First-principles data

Compound & Symmetry & Functional & Bulk modulus B0 [GPa] \\
\hline
tetragonal Nb2WSi2 & P4/mbm, No. 127 & MACE-MPA-0 (machine-learned potential) & 241 \\
tetragonal CaYSn2 & P4/mmm, No. 123 & BLYP & 42 \\
rhombohedral BaPd2Ga & R-3m, No. 166 & SevenNet-0 (machine-learned potential) & 57 \\
tetragonal Ti5CuAl4 & P4/mmm, No. 123 & r²SCAN & 124 \\
orthorhombic Ti3AlN & Cmcm, No. 63 & r²SCAN & 157 \\
cubic Rb6TeSF2 & Fm-3m, No. 225 & LDA & 27 \\
orthorhombic Ni3AgCu4 & Pmm2, No. 25 & EAM (force field) & 117 \\
BiSb3P4S4 & P1 & rVV10 & 21 \\
orthorhombic PbAt2 & Cmc21, No. 36 & LDA & 17 \\
Cu2Al2TeSeS2 & P1 & PET-MAD-S 1.6+D3(BJ) (machine-learned potential) & 72 \\
Cr2WMoN4 & P-6m2 & PBEsol & 376 \\
hexagonal Sc6RuP2 & P-62m, No. 189 & PBEsol & 96 \\
trigonal La3ZnIn2 & P-3m1, No. 164 & MACE-MPA-0 (machine-learned potential) & 47 \\
trigonal La6Co2Pd & P-31m, No. 162 & PBEsol & 22 \\
monoclinic W5Mo7 & C2/m, No. 12 & EAM (force field) & 295 \\
triclinic AlGa3S2Se4 & P1, No. 1 & PET-MAD-S 1.6 (machine-learned potential) & 33 \\
half-Heusler TiRhSb & - & PBEsol & 157 \\
monoclinic Hf3Zr5C2N2 & C2, No. 5 & MACE-MPA-0 (machine-learned potential) & 151 \\
tetragonal Hg3STe2 & I-4m2, No. 119 & PET-OMat-S (machine-learned potential) & 36 \\
MgHg2Se3 & Cm & r²SCAN & 50 \\
ZnHf2O5 & Cmcm & MACE-MPA-0 (machine-learned potential) & 132 \\
trigonal In2Al4P3Sb3 & P3m1, No. 156 & PBEsol & 58 \\
hexagonal YIr3B2 & P6/mmm, No. 191 & r²SCAN & 263 \\
monoclinic Zn2ZrTi2SnO10 & Cm, No. 8 & PBEsol & 165 \\